Computed values

Cl4 Cs2 I2 Ta1 (I4/mmm)
functional: HSE06
enthalpy of formation: -1.5 eV per atom